- unsupported 8-cation-layer (011) slab cleaved from ferroelectric o-Hf0.5Zr0.5O2 (Pca21), polarization along c, alternating Hf/Zr cation planes, 37 Å² surface cell with 3 O added per face in a peroxo configuration: one-shot HSE06 on r2SCAN+rVV10 orbitals and geometries (remark: this method missed its lab check; the k-mesh can miss a band edge) ionization energy (IE) from the bulk VBM at the face with positive polarization charge 8.53 eV, ionization energy from the bulk VBM at the negative polar surface 9.70 eV
- unsupported 6-cation-layer ZrO2 (111) slab cleaved from the monoclinic P21/c phase, bare surfaces, 1 Ti at Zr sites per 49 Å² cell, dopants in the surface cation layer: one-shot HSE06 on r2SCAN+rVV10 orbitals and geometries (remark: not checked against measurements; the k-mesh can miss a band edge) ionization potential (IP) at the face nearest the dopants 8.17 eV, energy from the valence band maximum to the vacuum level at the far face 7.87 eV, dopant-side electron affinity 2.74 eV, electron affinity (EA) at the face farther from the dopants 2.44 eV, calculated E_gap (counting any surface states) 5.43 eV
- a free-standing (010) film of 6 cation layers cut from polar orthorhombic (Pca21) HfO2, polar axis c, 2×1 cell, bare, doped with 2 Al for Hf and 1 O vacancy per 53 Å² cell, dopants in the outermost cation layer at the face with the higher vacuum level before doping: one-shot HSE06 on r2SCAN+rVV10 orbitals and geometries (remark: not checked against measurements; the k-mesh can miss a band edge) IE at the face with the higher vacuum level in the undoped film 8.61 eV, vacuum level minus VBM at the face whose vacuum level was lower before doping 8.85 eV, electron affinity of the surface that had the higher vacuum level before doping 3.05 eV, electron affinity at the face with the lower pre-doping vacuum level 3.29 eV, calculated E_gap (counting any surface states) 5.56 eV
- a free-standing (001) film of 6 cation layers cut from antipolar orthorhombic (Pbca) ZrO2, indexed on a 10.1 × 5.3 × 5.1 Å cell, with 2 × (O replaced by 2 F) on each face per 53 Å² cell: one-shot HSE06 on r2SCAN+rVV10 orbitals and geometries (remark: not checked against measurements; the k-mesh can miss a band edge) two-surface average ionization energy (IE) 9.19 eV, electron affinity averaged over both surfaces 3.49 eV, calculated E_gap (counting any surface states) 5.71 eV
- isolated slab of 10 cation layers cleaved from bulk α-Ga2O3 (corundum, R-3c) along the (10-10) plane, indices in the a, b, c = 5.0, 5.0, 13.4 Å setting, adsorbate-free: r2SCAN+rVV10 (remark: the same calculation in HSE06 missed its lab check; the k-mesh can miss a band edge) average bulk-referenced IP of the two surfaces 7.80 eV
- unsupported 6-cation-layer HfO2 (-111) slab cleaved from the monoclinic P21/c phase, 2×1 cell, bare, 2 La_Hf + 1 V_O per 87 Å² cell, dopants in the second cation layer: one-shot HSE06 on r2SCAN+rVV10 orbitals and geometries (remark: not checked against measurements; the k-mesh can miss a band edge) ionization potential (IP) at the face nearest the dopants 7.42 eV, energy from the valence band maximum to the vacuum level at the far face 7.59 eV, dopant-side electron affinity 2.59 eV, electron affinity (EA) at the face farther from the dopants 2.76 eV, calculated E_gap (counting any surface states) 4.83 eV
- 10-cation-layer free-standing (010) slab of C2/m θ-Al2O3, reference cell for hkl: 11.8 × 2.9 × 5.6 Å, adsorbate loading per face: 6 H2O per 64 Å²: r2SCAN+rVV10 (remark: not checked against measurements; sensitive to the arrangement of H; the k-mesh can miss a band edge) two-surface average ionization energy (IE) 5.80 eV, electron affinity averaged over both surfaces 1.04 eV, calculated E_gap (counting any surface states) 4.77 eV
- a free-standing (100) film of 6 cation layers cut from antipolar orthorhombic (Pbca) HfO2, indexed on a 10.0 × 5.2 × 5.0 Å cell, with 2 NH3 taken up on each face per 26 Å² cell: one-shot HSE06 on r2SCAN+rVV10 orbitals and geometries (remark: this method missed its lab check; sensitive to the arrangement of H; the k-mesh can miss a band edge) average bulk-referenced IP of the two surfaces 5.39 eV